Q: What does r2SCAN+rVV10 give for interstitial Au in Mg2Sn2As3P in C2 (remark: may include the filling of a band)?
A: The binding energy of one added Au atom is -2.03 eV.